{"compound": "MnNaNd3O12Ti3", "space_group": "P1", "system": "(1-12)-oriented surface", "method": "r2SCAN+U", "E_ads(H) on an anion [eV]": -0.37}
{"compound": "O5ScTi2", "space_group": "Cc", "system": "(010)-oriented surface", "method": "r2SCAN+U", "E_ads(H) on an anion [eV]": -0.36}
{"compound": "CaFe3O12Ti4", "space_group": "Im-3", "system": "(110)-oriented surface", "method": "r2SCAN+U", "E_ads(H) on an anion [eV]": 0.02}
{"compound": "SrBiFeTiO6", "space_group": "R3", "system": "(10-10) surface, on: anion", "method": "r2SCAN+U", "E_ads(H) on an anion [eV]": -1.47}
{"compound": "Cr8O21", "space_group": "P-1", "system": "(012)-oriented surface", "method": "r2SCAN+U", "E_ads(H) on an anion [eV]": -1.06}
{"compound": "Fe2GeO4", "space_group": "Pnma", "system": "(100)-oriented surface, on: anion", "method": "r2SCAN+U", "E_ads(H) on an anion [eV]": 1.14}
{"compound": "hübnerite (MnO4W)", "system": "(010)-oriented surface, on: anion", "method": "r2SCAN+U", "E_ads(H) on an anion [eV]": 0.11}
{"compound": "AgMnO4V", "space_group": "Pnma", "system": "(010)-oriented surface, on: anion", "method": "r2SCAN+U", "E_ads(H) on an anion [eV]": -0.28}
{"compound": "O6SnSrTe", "space_group": "P312", "system": "(0001)-oriented surface", "method": "r2SCAN meta-GGA", "E_ads(H) on an anion [eV]": 0.22}
{"compound": "12R-Ba4O12Ru3Zr", "system": "(01-12)-oriented surface", "method": "r2SCAN meta-GGA", "E_ads(H) on an anion [eV]": -0.69}
{"compound": "Fe9O10", "space_group": "P-1", "system": "(10-3)-oriented surface", "method": "r2SCAN+U", "E_ads(H) on an anion [eV]": -0.63}
{"compound": "BiCrO3", "space_group": "Pnma", "system": "(121) surface, on: anion", "method": "r2SCAN+U", "E_ads(H) on an anion [eV]": -0.78}
{"compound": "orthorhombic O12W3Y2", "system": "(100)-oriented surface, on: anion", "method": "r2SCAN+U", "E_ads(H) on an anion [eV]": 0.83}
{"compound": "tetragonal spinel Mn2O4Ti", "system": "(001)-oriented surface", "method": "r2SCAN+U", "E_ads(H) on an anion [eV]": 0.20}
{"compound": "GdFeO3-type O3VY", "system": "(121)-oriented surface", "method": "r2SCAN+U", "E_ads(H) on an anion [eV]": -0.22}
{"compound": "zircon-type AsO4Sc", "space_group": "I4_1/amd", "system": "(100)-oriented surface", "method": "r2SCAN meta-GGA", "E_ads(H) on an anion [eV]": 0.44}
{"compound": "MgMnNiO12Ti4Zn", "space_group": "P1", "system": "(010)-oriented surface", "method": "r2SCAN+U", "E_ads(H) on an anion [eV]": 0.31}
{"compound": "CdThMo3O12", "space_group": "P63/m", "system": "(10-10) surface", "method": "r2SCAN meta-GGA", "E_ads(H) on an anion [eV]": 0.20}
{"compound": "Sc2TiO5", "space_group": "Cmcm", "system": "(110) surface, on: anion", "method": "r2SCAN+U", "E_ads(H) on an anion [eV]": 0.33}
{"compound": "hexagonal GdInO3", "system": "(11-20)-oriented surface", "method": "r2SCAN meta-GGA", "E_ads(H) on an anion [eV]": -0.31}
{"compound": "double perovskite La2MgO6Ti", "system": "(010)-oriented surface", "method": "r2SCAN meta-GGA", "E_ads(H) on an anion [eV]": 0.42}
{"compound": "MnO6Ti2Zn", "space_group": "R3", "system": "(0001)-oriented surface", "method": "r2SCAN+U", "E_ads(H) on an anion [eV]": 0.81}
{"compound": "O4SnZr", "space_group": "P2/c", "system": "(11-1)-oriented surface, on: anion", "method": "r2SCAN meta-GGA", "E_ads(H) on an anion [eV]": -0.49}
{"compound": "ErCrO3", "space_group": "Pnma", "system": "(121) surface", "method": "r2SCAN meta-GGA", "E_ads(H) on an anion [eV]": -0.62}
{"compound": "CrLi4O4", "space_group": "Cmcm", "system": "(110)-oriented surface", "method": "r2SCAN+U", "E_ads(H) on an anion [eV]": 0.57}
{"compound": "Ba4O12Ru3Sn", "space_group": "R-3m", "system": "(10-11)-oriented surface", "method": "r2SCAN meta-GGA", "E_ads(H) on an anion [eV]": -0.88}
{"compound": "β′-MoO3", "system": "(001)-oriented surface", "method": "r2SCAN+U", "E_ads(H) on an anion [eV]": -0.96}
{"compound": "Ba4MnO8Ti", "space_group": "Cmmm", "system": "(010)-oriented surface, on: anion, u: Mn 0 Ti 0", "method": "r2SCAN+U with 0 eV on Mn and 0 eV on Ti", "E_ads(H) on an anion [eV]": -0.71}
{"compound": "Mn3O6W", "space_group": "R-3", "system": "(11-20)-oriented surface, on: anion, u: W 1.5", "method": "r2SCAN+U with 1.5 eV on W", "E_ads(H) on an anion [eV]": -0.09}
{"compound": "MgO5V2", "space_group": "Cmcm", "system": "(110)-oriented surface, on: anion", "method": "r2SCAN+U", "E_ads(H) on an anion [eV]": -0.49}
{"compound": "MgNiO9Ti3Zn", "space_group": "P3", "system": "(0001)-oriented surface", "method": "r2SCAN+U", "E_ads(H) on an anion [eV]": 0.93}
{"compound": "O11SrTa4", "space_group": "P6_322", "system": "(10-10)-oriented surface, on: anion", "method": "r2SCAN meta-GGA", "E_ads(H) on an anion [eV]": 0.64}